Computed values

Compound; Symmetry; System; Theory; Remark; Total spin moment m_s of the cell [Bohr magnetons]; Largest atomic spin magnetic moment [Bohr magnetons]
Ga2SSe; #187; cadmium-on-gallium substitution (Cd_Ga) (next to 1 Ga and 3 S), site fraction 1/16; PBE+D3; doubtful; 0.193; 0.050